ScTc2 [Fd-3m, no. 227] by r2SCAN => compression modulus 200 GPa
LaB3O6(001) [C2/c, no. 15] by r2SCAN => E_surf 0.50 J/m²